Calculations on an MFM capacitor at 0 V (ferroelectric: Pca21 Hf0.5Zr0.5O2 (111), both electrodes: Pt (111)) (6 cation planes thick, ordered alloy, fcc Pt strained to fit the film, abrupt single-domain model, polarization counted from cubic fluorite, with W in place of all the outermost cations and 1 O added for each outermost cation at its top interface, polarized away from the top interface) with HSE06 band edges on the r2SCAN+rVV10 line-up (remark: this method missed its lab check; an electrode reconstructed; sensitive to spin; the film became distorted at an interface) yield an electron barrier Φ_e at the interface with negative bound polarization charge of 2.63 eV, a Φ_n (P pointing toward the interface) of 2.78 eV, a hole SBH at the interface on the tail side of the polarization vector of 3.10 eV and a p-type SBH (polarization into the interface) of 2.95 eV.
With r2SCAN+rVV10, we obtain for an orthorhombic (Pca2_1) HfO2(111) ferroelectric capacitor with Ru(0001) electrodes at zero bias (6 cation planes thick, hcp Ru strained to fit the film, abrupt single-domain model, polarization counted from cubic fluorite, with 1 O added for each outermost cation at its top interface, polarized toward the top interface) (remark: the same calculation in HSE06 missed its lab check) an electron barrier Φ_e at the interface with negative bound polarization charge of 2.16 eV, a Φ_n (P pointing toward the interface) of 3.03 eV, a hole SBH at the interface on the tail side of the polarization vector of 2.81 eV and a p-type SBH (polarization into the interface) of 1.94 eV.
Calculations on a shorted capacitor of polar (Pca21) Hf0.5Zr0.5O2 (001) on Ti-ended TiN(111) and under RuAl(110) (8 cation planes thick, ordered alloy, rock-salt TiN and CsCl-type RuAl strained to fit the film, abrupt single-domain model, polarization counted from cubic fluorite, polarized away from the top interface) with LDA on r2SCAN+rVV10 geometries (remark: the same calculation in HSE06 missed its lab check; the film became distorted at an interface) yield an electron barrier Φ_e at the interface with negative bound polarization charge of 1.24 eV, a Φ_n (P pointing toward the interface) of 0.26 eV, a hole SBH at the interface on the tail side of the polarization vector of 2.70 eV and a p-type SBH (polarization into the interface) of 3.68 eV.
Calculations on a shorted MIM capacitor with a wurtzite Al0.67Sc0.33N(0001) dielectric and Mo(110) electrodes (8 cation planes thick, ordered alloy with zigzag chains of the rarer cation, bcc Mo strained to fit the film, single domain, with Si in place of all the outermost cations at its top interface, polarized toward the top interface) with LDA on r2SCAN+rVV10 geometries (remark: the same calculation in HSE06 missed its lab check) yield an electron barrier Φ_e at the interface with negative bound polarization charge of 0.76 eV, a Φ_n (P pointing toward the interface) of 1.67 eV, a hole SBH at the interface on the tail side of the polarization vector of 2.08 eV and a p-type SBH (polarization into the interface) of 1.17 eV.
With spin-polarized r2SCAN+rVV10 on geometries relaxed without spin, we obtain for a ferroelectric Pca2_1 Hf0.5Zr0.5O2(001) film sandwiched between Ti-terminated TiN(111) electrodes under short-circuit conditions (N = 8 cation planes, ordered alloy, strained rock-salt TiN fitted to the film, atomically sharp single-domain model, polarization referenced to cubic fluorite, Ta replacing the electrode metal in the plane touching the top interface, polarization directed away from the top interface) (remark: the same calculation in HSE06 missed its lab check; the film became distorted at an interface) an electron barrier Φ_e at the interface with negative bound polarization charge of 0.97 eV, a Φ_n (P pointing toward the interface) of 0.38 eV, a hole SBH at the interface on the tail side of the polarization vector of 3.60 eV and a p-type SBH (polarization into the interface) of 4.20 eV.
Calculations on a shorted capacitor of polar (Pca21) Hf0.5Zr0.5O2 (001) between Ir(001) electrodes (8 cation planes thick, ordered alloy, fcc Ir strained to fit the film, abrupt single-domain model, polarization counted from cubic fluorite) with r2SCAN+rVV10 (remark: the same calculation in HSE06 missed its lab check; the electrode is strained by up to 7.4%; an electrode reconstructed) yield an electron barrier Φ_e at the interface with negative bound polarization charge of 2.16 eV, a Φ_n (P pointing toward the interface) of 2.99 eV, a hole SBH at the interface on the tail side of the polarization vector of 2.45 eV and a p-type SBH (polarization into the interface) of 1.62 eV.